With HSE06 + one-dimensional multiphonon theory, we obtain for Cu in an interstitial position adjacent to B substituting for Si in α-quartz silica (spin magnetic moments of 0 and 1 μB in charge states 0 and -1, respectively) (remark: one charge is never the lowest (negative U); from an extrapolated curve; such values missed their lab check badly, and real capture can be far faster) a direct multiphonon electron capture cross-section at 300 K, charge state 0 of 1.5e-18 cm², a direct multiphonon electron capture cross-section at 150 K, charge state 0 of 4.3e-22 cm², a direct multiphonon electron capture cross-section at 450 K, charge state 0 of 4.2e-17 cm², a direct multiphonon electron capture coefficient at 300 K for the defect in charge state 0 of 2.5e-11 cm³/s and an activation energy of the electron capture cross-section near 300 K, charge state 0 of 0.25 eV. With binary-encounter-Bethe (BEB) theory on Hartree-Fock orbitals with an ωB97M-V threshold, we obtain for gaseous Si2Me6 (name: hexamethyldisilane) (remark: this method missed its lab check) a maximum of the total ionization cross section σ_ion(E) for electron collisions of 24.2 Å². Calculations on antisite Si on the Hf sublattice adjacent to Al substituting for Si in hafnon (hafnium silicate) (charge -2, spin 1/2, about C1 symmetry, nucleus: O with 1 Si at 1.67 Å, 1 Al at 1.75 Å and 1 Hf at 2.22 Å, 1.67 Å from the atom with the most spin) with PBEsol on HSE06 geometries yield a ¹⁷O isotropic hyperfine coupling constant of -55.8 MHz, a uniaxial hyperfine constant b of the oxygen-17 nucleus (A∥ = a + 2b) of -8.37 MHz, an oxygen-17 quadrupole coupling constant (QCC) of -3.36 MHz and a Voronoi spin population of the atom of 0.052 electrons. Calculations on a W atom (in a molecule with no bond to the surface; bonded to 4 N) of intact adsorbed W(NtBu)2(NMe2)2 on hydroxyl-covered (0001) face of alpha-Al₂O₃ bearing 15.3 bridged OH groups per square nanometre (adsorbed at a surface density of 0.73 × 10¹⁴ per cm²) with HSE06 ΔSCF on r2SCAN+rVV10 geometries (remark: its lab check passed, but had no case like this; its calibration, in a metal, may not carry over; less sure for a transition metal in a compound) yield an E_B(W 4f7/2) (adsorbate-free surface E_vac = 0, calibrated to one experimental line) of 37.72 eV. Calculations on the reaction of NH₂OH with GeH(OH)(SiH₃)₂ in water to give GeH(OH)(ONH₂)(SiH₃) and SiH₄ (1 M undissociated species in pure water, implicit solvent only) with ωB97M-V/SMD//B3LYP-D4 (remark: checked against only a few measurements) yield a Δ_rG(25 °C) of -26.1 kJ/mol and an electronic reaction energy ΔE of -22.7 kJ/mol. With one-shot HSE06 on r2SCAN+rVV10 orbitals and geometries, we obtain for a freestanding (001)-oriented monoclinic HfO₂ (P21/c) thin film with a thickness of 6 cation layers (2×1 cell, bare, 1 Mg_Hf + 1 V_O per 53 Å² cell, dopants in the second cation layer) (remark: not checked against measurements; the k-mesh can miss a band edge) an ionization energy of the surface near the dopants of 8.73 eV, an IE (face away from the dopants) of 8.19 eV, an electron affinity E_ea of the film face nearer the dopant atoms of 3.34 eV, an EA (far face) of 2.79 eV and a calculated electronic band gap (counting any surface states) of 5.40 eV. With PBEsol on HSE06 geometries, we obtain for an N dangling bond (backed by three Al) (charge 0; spin moment 1 μB; 1.3 Å into the Al0.25Ga0.75N from the interface at the N face (000-1) of Al0.25Ga0.75N; nearest its centre are N at 0.0 Å, Al at 1.9 Å and Al at 1.9 Å) in a stack of Al2O3 on Al0.25Ga0.75N(0001) (remark: atoms' shifts narrowly missed their lab check; one small model of the interface; the glass has partly ordered) a defect-induced initial-state N 1s core-level shift for one atom 0.0 Å from the defect center of 0.37 eV, an initial-state contribution to the defect-induced Al 2p binding-energy shift ΔE_B, averaged over 3 atoms at a distance of 1.9 Å from the defect center of -0.10 eV, a defect-induced initial-state Al 2p core-level shift for one atom 2.8 Å from the defect center of 0.06 eV, a defect-induced initial-state N 1s core-level shift for one atom 2.8 Å from the defect center of 0.11 eV, an initial-state contribution to the defect-induced N 1s binding-energy shift ΔE_B, averaged over 2 atoms at a distance of 2.9 Å from the defect center of 0.06 eV and a defect-induced initial-state N 1s core-level shift for one atom 3.1 Å from the defect center of -0.02 eV. With PBEsol ΔSCF on r2SCAN+rVV10 geometries, we obtain for a C atom (bonded to 3 F and C; C-F 1.33 to 1.36 Å, C-C 1.51 Å) of intact adsorbed hexafluoroacetylacetone (enol) on clean m-HfO₂(001) (adsorbed at a surface density of 0.95 × 10¹⁴ per cm²) (remark: not checked against measurements; the surface is metastable, as it has a lower form; at best metastable, as a reacted form is lower; a bond of the surface opens) a C 1s core-level shift with respect to the C atom of gaseous hexafluoroacetylacetone that is bonded to 3 F and C and lies 1.32, 1.34, 1.35 and 1.54 Å from its heavy neighbours of -0.81 eV. Calculations on the reaction N2H4* → 2 NH2* on Mo(321) precovered with 1.2 PhEt per nm² (1.67 nm² cell, PhEt: ethylbenzene) with r2SCAN+rVV10//rev-vdW-DF2 (remark: the same calculation in rev-vdW-DF2 missed its lab check on clean surfaces' barriers; the clean surface's cell may differ in width) yield a ΔE_a,app (covered − clean), with gas-phase reference states of 0.20 eV. Calculations on one adsorbed Sb atom on an W(110) substrate with transition-state theory on r2SCAN+rVV10 (remark: this method missed its lab check on barriers) yield a jump rate per path along the easiest diffusion direction at 25 °C of 5.9 s⁻¹, a jump rate per path along the easiest diffusion direction at 100 °C of 1200 s⁻¹, a jump rate per path along the easiest diffusion direction at 250 °C of 540000 s⁻¹ and a jump rate per path along the easiest diffusion direction at 400 °C of 1.6e+07 s⁻¹. With rev-vdW-DF2, we obtain for the band of the symmetric Ru-O stretch of O bonded to Al and three Ru (one mode per cell) at the reacting site after the step AlMe3 → AlMe2* + Me* on Ru(0001) surface with a (2×2) overlayer of O in hcp hollows at 0.25 ML coverage (lateral cell size 1.0 nm²) (remark: such values missed their lab check in r2SCAN+rVV10; the product may have lower forms) a harmonic frequency of 424 cm-1. With PBE0-D3(BJ)//ωB97X-D3(BJ), we obtain for the homogeneous gas-phase protolytic reaction between NiCl₂ and CH₃SH producing Ni(CH₃S)Cl and HCl (remark: the same calculation in ωB97M-V missed its lab check on transition metals' reaction enthalpies) a Δ_rH(298 K) of 27.8 kJ/mol. Calculations on Al(N(CH3)2)2(MeCp) adsorbed on Al-terminated D023-ZrAl3(110) with detailed balance with unit sticking on r2SCAN+rVV10//rev-vdW-DF2 (remark: the same calculation in rev-vdW-DF2 missed its lab check on binding energies) yield a common logarithm of the desorption rate coefficient k_des in s⁻¹ at 200 °C of -11.9, a common logarithm of the desorption rate coefficient k_des in s⁻¹ at 300 °C of -6.1 and a common logarithm of the desorption rate coefficient k_des in s⁻¹ at 400 °C of -2.1. Calculations on an O atom (bonded to 2 In and 2 Zn at 1.92 to 2.18 Å) in indium zinc oxide (amorphous, 1 In per 2 Zn) (defect-free quenched configuration #6) with HSE06 on r2SCAN geometries (remark: such values missed their lab check; a learned potential made the glass; the sign means little, as η is near 1) yield a nuclear quadrupole coupling constant C_Q of ¹⁷O of -1.34 MHz. Calculations on P substituting for Si adjacent to Al substituting for Si in orthorhombic disilicon dinitride oxide (Cmc2₁) (charge +1, spin 1/2, about C1 symmetry, nucleus: O with 2 Si at 1.62 Å, 2.68 Å from the atom with the most spin) with PBEsol on HSE06 geometries yield a ¹⁷O isotropic hyperfine coupling constant of -2.14 MHz, a uniaxial hyperfine constant b of the oxygen-17 nucleus (A∥ = a + 2b) of -4.34 MHz, an oxygen-17 quadrupole coupling constant (QCC) of -5.07 MHz and a Voronoi spin population of the atom of 0.025 electrons. Calculations on solute Cr atoms in hexagonal tantalum nitride (P-62m) (chemical-potential range limited by precipitation of the pure elements or by vacancies forming spontaneously, without other compounds as competing phases) with r2SCAN (remark: this method missed its lab check; may not be converged with the cell's size; this route is in doubt) yield a Q (V_Ta mechanism, equilibrium, Ta-rich, from the most stable site) of 6.86 eV and an activation energy for Ta-vacancy-mediated diffusion at equilibrium under N-rich conditions, referenced to the most stable site of 4.16 eV. With HISS, we obtain for Mg substituting for Cu in cuprite cuprous oxide (spin magnetic moments of 0 and 1 μB in charge states +1 and 0, respectively) (remark: it has rearranged away from the named sites; such values missed their lab check) an E(q = +1, R_eq of q = 0) − E(q = +1, R_eq of q = +1) of 0.29 eV, a Huang–Rhys factor in charge state +1, starting from the geometry of charge state 0 of 19, an effective vibrational quantum ħΩ at charge +1 along the generalized coordinate Q between charge states +1 and 0 of 14 meV, an E(q = 0, R_eq of q = +1) − E(q = 0, R_eq of q = 0) of 0.23 eV, a Huang–Rhys factor in charge state 0, starting from the geometry of charge state +1 of 15 and an effective vibrational quantum ħΩ at charge 0 along the generalized coordinate Q between charge states +1 and 0 of 13 meV. With HSE06, we obtain for Ni substituting for La in hexagonal lanthanum oxide (+1 charge state, spin-2, near-Cs symmetry) (remark: a lower, rearranged state exists) a spin population summed over all La atoms of 0.01 electrons, a spin population summed over all Ni atoms of 2.08 electrons and a spin population summed over all O atoms of 1.91 electrons. Calculations on the homogeneous gas-phase protolytic reaction between SiHCl₂OH and H₂O producing SiCl₂(OH)₂ and H₂ with transition-state theory with Eckart tunneling on PW6B95-D3(BJ)//ωB97X-D3(BJ) (remark: the same calculation in ωB97M-V missed its lab check on rates) yield a log10 k_HPL at 100 °C (k in cm³/molecule/s) of -32.0, a log10 k_HPL at 200 °C (k in cm³/molecule/s) of -28.3, a log10 k_HPL at 300 °C (k in cm³/molecule/s) of -25.8 and a log10 k_HPL at 400 °C (k in cm³/molecule/s) of -24.0. With r2SCAN, we obtain for an O atom (bonded to 1 In, 1 Ga and 1 Zn; 3.31 Å from the defect) at an O vacancy holding two H (charge +2; as one H on metal and a hydroxyl; the missing O was bonded to 2 In and 2 Zn; nearest metals In at 1.9 Å, Zn at 2.1 Å, Zn at 2.2 Å, Ga at 3.1 Å and In at 3.2 Å) in In-Ga-Zn oxide (amorphous, 1:1:4 metal atomic ratio) (remark: not checked against measurements; a learned potential made the glass; without the cell's charged background, about 0.2 eV higher per unit of positive charge; with the core hole its sign may differ) an initial-state O 1s core-level shift (CLS) from the mean O binding energy in the defect-free film of -0.08 eV and an initial-state chemical shift of the O 1s XPS binding energy from the same atom's defect-free value of 0.28 eV. Calculations on an unsupported 2.9-nm-thick nanosheet with (0001) faces, made of hexagonal rhenium (P6₃/mmc) (number of atomic layers N = 13) with r2SCAN (remark: a lower magnetic state may have been missed) yield a N(E_F) of 0.699 states/(eV atom). With rev-vdW-DF2//r2SCAN+rVV10, we obtain for the reaction W(CO)6 → W(CO)5* + CO* (dissociative adsorption) on Nb(110) clean surface (1.23 nm² slab cell) (remark: not checked against measurements) an adsorption energy before reaction, E(adsorbed) − E(separated) of -6.68 eV. With optB88-vdW//rev-vdW-DF2, we obtain for the cleavage of SiH₂I₂* into SiHI₂* and H* on the (100) face of Co/Si-terminated CoSi predosed with 0.6 iPr-dad per square nanometre (1.56 nm² cell, iPr-dad: 1,4-diisopropyl-1,4-diazabutadiene) (remark: the same calculation in rev-vdW-DF2 missed its lab check on clean surfaces' barriers; an adsorbed state may be short-lived; it may split as it lands) a reaction barrier measured from the adsorbed reactant of 0.27 eV. Calculations on a 2-atom Fe cluster on β-Si₃N₄(10-10) with 4.5 NH₂ and 4.5 NH per nm² (adsorbed without reacting with the surface) with r2SCAN+rVV10 (remark: this method missed its lab check; may include a change of the surface itself; an atom lies within the surface; the flat form isn't level) yield an energy of the non-flat (heaped or upright) geometry referenced to the flat-lying geometry of 0.04 eV.